Calculated properties

Formula	Space group	System	Theory	Remark	Result
TaHf3Se8	-	neutral vacant selenium site (site 1 of 4) in a sheet, supercell of 36 atoms	DFT (r2SCAN)	-	N(E) within ~0.4 eV of EF 0.259 states/eV per atom
Sc5Si3	P63/mcm	In substituting for Si, 1 in 12	r2SCAN+rVV10+SOC	doubtful: it includes the strain energy of another functional's geometry	substitution energy 1.23 eV
Co8Mo (001)	I4/mmm	t_film = 7.0 Å	DFT (PBEsol)	doubtful	γ_surf 3.07 J m-2
ordered PtPd5As0.5P0.5	I4/mmm	-	DFT (PBEsol)	-	average volume per atom 15.0 Å^3/atom